{"compound": "K2NiF5", "space_group": "Pnma", "method": "r2SCAN+U", "mass density [g/cm3]": 3.43, "E_compound − E_competing phases [meV per atom]": 11}
{"compound": "Mg3N2", "space_group": "Pbcn", "system": "(001) surface", "method": "DFT (r2SCAN)", "surface energy [J/m2]": 1.61}
{"compound": "zinc-blende CoSe", "method": "DFT (r2SCAN)", "shear modulus [GPa]": 28, "Young's modulus [GPa]": 72}
{"compound": "LuMnCo₂", "space_group": "Fm3̄m, cubic", "method": "a learned potential, at 300 K with vibrations, on a structure that the potential relaxed and DFT didn't", "finite-temperature volume V at room temperature (MLIP, vibrations included) [Å³ per atom]": 14.76}
{"compound": "SrPd₄Cu₅Zn₄", "space_group": "I4/mcm, tetragonal", "method": "DFT (r2SCAN)", "bulk modulus B0 [GPa]": 119}
{"compound": "Ti₅VC₄", "space_group": "C2/m, monoclinic", "method": "DFT (r2SCAN)", "ħω_p (r²SCAN) [eV]": 2.67, "300 K resistivity of 8-nm-wide square nanowires calculated with the r²SCAN functional [uOhm cm]": 74.0, "Ziman resistivity ρe-ph at T = 77 K (r²SCAN) [uOhm cm]": 7.09, "r2SCAN Drude scattering time τ at room temperature [fs]": 8.8, "phonon-limited temperature coefficient of resistivity α (r2SCAN, 300 K) [% per K]": 0.436, "resistivity anisotropy ρ_max/ρ_min": 1.94}
{"compound": "LaAlN₂", "space_group": "P2₁/c, monoclinic", "method": "HSE06, of the electrons alone, at long wavelengths", "birefringence": 0.029, "RI": 2.406}
{"compound": "Zn(OH)2·H2O", "space_group": "P1", "system": "(010) surface", "method": "DFT (r2SCAN)", "surface energy [J/m2]": 0.34}
{"compound": "ordered Hg₀.₅Cd₀.₅Te", "space_group": "R3m, rhombohedral", "method": "DFT (r2SCAN)", "mass density [g/cm3]": 6.65, "E_compound − E_competing phases [meV per atom]": 4}
{"compound": "Cs₂NaInAs₂", "space_group": "Ibam, orthorhombic", "system": "(010)-oriented surface", "method": "r2SCAN+rVV10", "VBM depth below vacuum [eV]": 1.79}
{"compound": "L10 PdZn", "system": "spin-orbit: if heavy", "method": "phonons alone in r2SCAN, at 300 K", "ρph(300 K) from r2SCAN with any SOC correction [uOhm cm]": 3.86, "electronic mean free path ℓ at room temperature from r²SCAN, with any spin–orbit coupling correction included [nm]": 31.4}
{"compound": "MoRuB₄", "space_group": "Pmma, orthorhombic", "method": "DFT (r2SCAN)", "formation energy from the elements [eV per atom]": -0.37}
{"compound": "TcBe", "space_group": "Pmma, orthorhombic", "method": "DFT (PBEsol)", "mass density [g/cm3]": 7.91, "E_compound − E_competing phases [meV per atom]": 275, "DOS at EF [per eV per atom]": 0.63}
{"compound": "Ca₂(O₂)Cl₂", "space_group": "C2/m, monoclinic", "method": "r2SCAN+rVV10", "shear modulus [GPa]": 15, "Young's modulus [GPa]": 37}
{"compound": "LaTe₂S", "space_group": "Cmcm, orthorhombic", "method": "r2SCAN+rVV10", "formation energy from the elements [eV per atom]": -1.50}
{"compound": "NaLi2BaYCd2Sb4", "space_group": "P21/m", "system": "temperature: 600, bands: hse06, carriers: electrons, doping: 19", "method": "r2SCAN's bands fitted to HSE06's (with spin-orbit coupling)", "Eg used (HSE06+SOC) [eV]": 0.52}